DFT results

We ran optB88-vdW on Ti2TaGe [P4/mmm] and found that its electronic DOS in a window of about ±0.4 eV centered on the Fermi energy is 0.851 states/eV per atom.

When trigonal intermetallic Ag8Cu [#164] is calculated with WC, the electronic DOS in a window of about ±0.4 eV centered on the Fermi energy is 0.259 states/eV per atom.

When Hf on the La site (site 3 of 3) in monoclinic BaLa5Sb6 (barium lanthanum antimonide) [#12] (1/15 substitution) is calculated with r2SCAN, the electronic DOS in a window of about ±0.4 eV centered on the Fermi energy is 0.393 states/eV per atom.

We ran r2SCAN+D3(BJ) on Sn on the Bi site (site 2 of 2) in rhombohedral Bi3Se4 (bismuth selenide) [#166] (1/12 substitution) and found that its electronic DOS in a window of about ±0.4 eV centered on the Fermi energy is 0.318 states/eV per atom.

When rhombohedral B4InN4P [#160] is calculated with WC, the electronic DOS in a window of about ±0.4 eV centered on the Fermi energy is 0.147 states/eV per atom.

We ran r2SCAN on In on the Pd site (13-fold site) in tetragonal intermetallic Zr3Pd2Zn [#99] (1/8 substitution) and found that its electronic DOS in a window of about ±0.4 eV centered on the Fermi energy is 0.684 states/eV per atom.

We ran PBEsol on tetragonal Ca2Pt4GaSi3 (calcium platinum gallium silicide) [#115] and found that its electronic DOS in a window of about ±0.4 eV centered on the Fermi energy is 0.496 states/eV per atom.

We ran HSE06 on a substitutional Co impurity in bcc vanadium metal (Co doping level: 12.5%) and found that its electronic DOS in a window of about ±0.4 eV centered on the Fermi energy is 0.893 states/eV per atom.